Simulation summary

formula	space group	functional	density [g/cm3]	E_hull (compound itself excluded from the hull) [meV/atom]	energy of cohesion [eV per atom]
NaBa2VO5	Pnma	r2SCAN	4.83	16	5.48
Al₂Ni₃O₁₄Sr₅	No. 5	r2SCAN	5.24	54	5.30